DFT results

formula & symmetry & system & experiment & theory & remark & result \\
\hline
Zn8Se2TeS5 & Pm & - & - & DFT (PBE) & - & mh* (harmonic average over directions) 0.336 m₀; energy of mixing ΔE_mix (reference states: Zn4SeTe3 and Zn4SeS3, both in space group R3m) 21.66 meV/atom \\
RbKBa6 & P-6m2 & - & - & DFT (PBEsol) & - & mean atomic volume 62.9 Å^3/atom \\
Au4PbSiP4 & Amm2 & - & - & WC & - & theoretical E_gap 0.00 eV \\
B20 FeSi & - & neutral vacancy on the Fe sublattice, 32-atom cell, Si-rich growth conditions & - & MACE-MPA-0 (machine-learned potential) & - & defect formation enthalpy ΔHf 0.32 eV \\
InBP2 & R3m & Hg-for-In substitution, 1 in every 7 substituted & - & DFT (PBEsol) & - & ΔE_sub 0.27 eV \\
ordered W0.5Mo0.5Si2 & - & (100) film, approximately 9 Å in thickness, {110}-oriented in the parent tetragonal frame, tantalum in place of the outermost molybdenum & - & vdW-DF-cx & - & work function Φ 4.28 eV \\
GeBiSbTe4 & R3m & sheet, 1 layer & - & rev-vdW-DF2 & - & EA 4.36 eV \\
InGaAlP3 & Imm2 & (010) surface plane, 5.9 Å thick & - & MACE-MPA-0 (machine-learned potential) & - & E_surf 0.70 J m⁻² \\
ordered InTe0.5S0.5 & P3m1 & - & - & r²SCAN+D3(BJ)-ATM & - & elastic stiffness coefficient c44 8.27 GPa \\
HfZrGeSiO8 & I-4 & - & - & DFT (PBE) & - & theoretical width of the largest electronic gap close to EF 4.391 eV; theoretical electronic gap between occupied and empty levels 4.391 eV \\
K2Na2OI2 & I4/mmm & - & - & DFT (PBEsol) & doubtful: it relaxed to a cell whose proportions differ from the given one's by over 8% & mean atomic volume 30.4 Å^3/atom \\
HgSnN2 & P3m1 & (11-20) surface plane, 5.3 Å thick & - & DFT (PBEsol) & - & average nearest-neighbor distance 2.044 Å; z_max − z_min of the slab's atomic positions 3.874 Å; minimum nearest-neighbour distance 1.958 Å \\
LaY3N4 & Pm-3m & - & - & DFT (PBEsol) & - & mean atomic volume 15.3 Å^3/atom \\
PtNiSi2 & Pmc2_1 & (010) surface plane, 11.5 Å thick & - & DFT (PBE) & doubtful: it includes the strain energy of another functional's geometry & E_surf 2.09 J m⁻² \\
BiSb3Se2Te4 & Cm & (010) surface plane, 8.4 Å thick & - & r²SCAN+D4 & - & ionisation energy 5.02 eV \\
ordered Al0.75In0.25As & P-43m & - & - & PET-MAD-S 1.6 (machine-learned potential) & - & formation energy -0.54 eV per atom \\
Ga4AlP2As3 & I-4m2 & (100) surface, 7.9 Å film & - & HSE06 hybrid DFT & - & theoretical Eg (direct) 2.235 eV \\
TaSnSe4 & P2/m & sheet, 1 layer & - & rVV10 & - & work function Φ 5.36 eV \\
Se & P3_121 & ε_biaxial = -2.25%, strain plane (0001) & unstrained Se (P3121): band gap = 1.8 eV (0 K) & r2SCAN meta-GGA & - & theoretical width of the largest electronic gap close to EF 0.253 eV; theoretical electronic gap between occupied and empty levels 0.253 eV \\
Sb3N5 & Cmcm & (001) surface plane, 10.4 Å thick & - & DFT (PBEsol) & - & E_surf 1.68 J m⁻² \\
hexagonal NiSb & - & (11-20) surface plane, 3.9 Å thick & - & DFT (PBEsol) & - & electronic density of states near the Fermi level (within about 0.4 eV) 0.511 states/eV per atom \\
SrMgCuSb2 & P3m1 & Si-for-Sb substitution (next to 1 Cu and 3 Mg), 1 in every 12 substituted & - & DFT (PBE) & doubtful: it includes the strain energy of another functional's geometry & ΔE_sub 1.38 eV \\
covellite CuS & P63/mmc & neutral S vacancy (5-fold site), 36-atom cell & - & r2SCAN meta-GGA & - & electronic density of states near the Fermi level (within about 0.4 eV) 0.366 states/eV per atom \\
ZrSnS4 & P2/m & sheet, 2 layers & - & HSE06 hybrid DFT & - & EA 6.17 eV \\
PtMoSe3Te & P3m1 & neutral Te on the Pt site, 24-atom host supercell, chemical potentials taken from the elemental phases & - & DFT-LDA & doubtful: it includes the strain energy of another functional's geometry & defect formation enthalpy ΔHf 0.35 eV \\
hexagonal close-packed Ni & - & (0001) surface plane, 4.0 Å thick & Ni (Fm-3m): mean surface energy = 1.82 J/m² & DFT (PBEsol) & - & E_surf 2.21 J m⁻² \\
VCoNiSi6 & I4mm & (100) surface plane, 3.6 Å thick & - & DFT (PBE) & - & work function Φ 4.56 eV \\
β-Si3N4 & P6_3/m & Ga-for-Si substitution, 1 in every 12 substituted & - & DFT (PBEsol) & doubtful: the moment doesn't fit the electron count, so bands are partly filled on this k-mesh & net spin magnetisation per cell 0.713 Bohr magnetons; maximum spin magnetic moment on a single atom 0.151 Bohr magnetons \\
HfTiV2O8 & Immm & - & - & DFT (PBE) & - & magnetic moment per atom 0.17 Bohr magnetons per atom \\
monoclinic GaTe & C2/m & sheet, 1 layer & - & PBE+D3(BJ) & - & energy of cleavage 0.45 J m⁻² \\
SnGeSi & C2/m & (001) surface, 10.6 Å film, hydrogen-capped & - & PBE+D3(BJ) & doubtful: it includes the strain energy of another functional's geometry & surface energy referenced to the bulk and molecular H2 0.746 J m⁻² \\
Cd2ZnCl6 & C2/m & sheet, 1 ML & - & GLLB-SC & - & theoretical Eg (direct) 6.675 eV \\